DFT results

Q: What does MACE-MPA-0 (machine-learned potential) give for AlMn2B (Pmn21)?
A: The average volume per atom is 10.9 Å3/atom.

Q: What does r²SCAN+SOC give for Au2CuSb2 (I4/mmm)?
A: The DOS within ~0.2 eV of E_F is 0.488 states/eV per atom.

Q: What does vdW-DF-C09 give for Pd2BaSb2 (P4/mmm)?
A: The formation energy is -0.68 eV/atom.

Task: estimate the r²SCAN+rVV10 result for GeGa2Te4 (R-3m) (uniaxial strain ε = -1.5% along [0001]).
Answer: calculated band gap 0.00 eV

Q: What does SevenNet-l3i5 (machine-learned potential) give for AlIn2ScO6 (R3) (remark: without LO-TO splitting)?
A: The highest optical phonon frequency at Γ is 617 cm-1.

Task: estimate the PET-OMat-S (machine-learned potential) result for MnCd3O4 (Pm-3m) (uniaxial strain ε = -4.5% along [001]).
Answer: energy relative to the unstrained structure 11.52 meV/atom and uniaxial stress (tension positive) -6.544 GPa

Task: estimate the HSE06 hybrid DFT result for titanium orthosilicate (F-43m) (at the lattice parameters of ZrSiO4).
Answer: calculated band gap 4.94 eV

Q: What does DFT (PBEsol) give for TaBiCa2O6 (I4/m)?
A: The cell parameter a is 5.763 Å, the c-axis lattice parameter is 8.415 Å, the volumetric mass density is 6.726 g cm⁻³ and the average nearest-neighbor distance is 2.109 Å.